When the reaction OH* + CF3C2H4SH → C3H4F3S* + H2O on amorphous Al2O3 with 7.2 OH per nm² (1.11 nm² cell) is calculated with r2SCAN+rVV10 (remark: one patch of a glass that a learned potential made; the slab has a lower form), the dTS(H–O) of the bond formed in the reaction is 1.02 angstrom, the dTS(Al–S) of the bond formed in the reaction is 2.79 angstrom, the dTS(S–H) of the bond cleaved in the reaction is 2.00 angstrom, the dTS(Al–O) of the bond cleaved in the reaction is 1.92 angstrom, the lower bound on ν_imag of the transition state is 64 cm⁻¹ and the ZPE correction to the transition-state energy, relative to the separated reactants is 0.09 eV.

When the reaction C3H9OSi* + H* → C3H10OSi at a full inhibitor layer of (dimethylamino)trimethylsilane (bound by SiMe3(NMe2) + H* → SiC3H9* + C2H7N; 3.0 per nm²) on monoclinic ZrO2(-111), hydroxylated (4.5 bridging OH per nm²) (1.33 nm² of surface per supercell) is calculated with r2SCAN+rVV10, the dTS(H–O) of the bond formed in the reaction is 1.13 angstrom, the dTS(O–H) of the bond cleaved in the reaction is 1.34 angstrom, the dTS(O–Zr) of the bond cleaved in the reaction is 2.26 angstrom, the lower bound on ν_imag of the transition state is 312 cm⁻¹ and the ΔZPE‡ is -0.08 eV.